| Formula | Space group | measured | Theory | Formation energy per atom [eV/atom] |
|---|---|---|---|---|
| diindium pentatelluride(I) | - | In2Te5 (phase not stated): formation enthalpy = -175.3 kJ/mol, or -0.2596 eV/atom (298.15 K) | r2SCAN+rVV10 | -0.31 |
| Au7Sr20TlO32 | #121 | - | r2SCANh | -2.17 |
| TiScCN | #160 | - | DFT (r2SCAN) | -1.44 |
| Na3BN2 | #14 | - | DFT (r2SCAN) | -0.65 |
| Ba2CuO2Cl2 | I4/mmm | - | r2SCAN+rVV10 | -2.42 |
| Mn4CuLi23Cl32 | #12 | - | r2SCAN+U | -1.92 |
| Sc2PbS4 | #62 | - | DFT (r2SCAN) | -1.77 |
| germanium ditelluride | #122 | - | r2SCAN+rVV10 | -0.02 |
| Ti8CdCa7Te8O48 | #149 | - | r2SCANh | -2.39 |
| VNi7S16 | #148 | - | DFT (r2SCAN) | -0.50 |
| Ru2LaSi2N | #139 | - | DFT (r2SCAN) | -1.03 |
| Ir5Tb2P2 | #123 | - | DFT (r2SCAN) | -0.98 |